First-principles data

According to DFT (r2SCAN), TiV2Ga in P42/mmc has a minimum Ti–Ti interatomic distance of 2.40 angstrom, a minimum V–V interatomic distance of 2.43 angstrom and a V–Ga nearest-neighbor distance of 2.72 angstrom.

According to DFT (r2SCAN), V4MoIr5 in P4/mmm has a V–Ir nearest-neighbor distance of 2.65 angstrom and a minimum Mo–Mo interatomic distance of 2.76 angstrom.